bond-breaking step MoO2Cl2* → MoO2Cl* + Cl* on hydrogen-precovered molybdenum (110), 5.3 H nm⁻², simulation cell of 1.12 nm² in the surface plane
functional: r2SCAN+rVV10//rev-vdW-DF2
remark: the same calculation in rev-vdW-DF2 missed its lab check on clean surfaces' barriers
transition-state level on the energy profile, with the gas-phase reactant as zero: -5.01 eV
ΔE_TS relative to the clean surface (gas-phase reference for both): 0.04 eV

reaction Ru(dmbd)(CO)3* → Ru(CO)3* + dmbd* on Ru(0001) precovered with 7.5 H per nm², 1.59 nm² cell, dmbd: 2,3-dimethylbutadiene
functional: rev-vdW-DF2
remark: this method missed its lab check on clean surfaces' barriers; DFT didn't follow the whole path
transition-state level on the energy profile, with the gas-phase reactant as zero: -2.15 eV

breakdown of RhCl(PF3)2* into RhCl(PF3)* and PF3* on an Rh(111) surface carrying a preadsorbed H layer of 5.1 atoms per nm², simulation cell of 1.57 nm² in the surface plane
functional: r2SCAN+rVV10//rev-vdW-DF2
remark: the same calculation in rev-vdW-DF2 missed its lab check on clean surfaces' barriers; the slab's lower magnetic state isn't used
transition-state level on the energy profile, with the gas-phase reactant as zero: -3.49 eV
ΔE_TS relative to the clean surface (gas-phase reference for both): 0.18 eV